Simulation summary

C interstitial (C_i) near the interface, nitrided SiO2 on 4H-SiC polar faces, 5.6 Å into the amorphous SiO2 from interface 1, the Si face, (0001), of 4H-SiC against nitrided SiO2, bonded to 1 O + 1 Si at charge +2, bonded to 1 O + 2 Si at charge -1 by TASK (remark: one site in one model; includes a wider rearrangement of the stack; not converged with the cell's size; the same calculation in HSE06 missed its lab check) → effective correlation energy U_eff at charge state +1 0.69 eV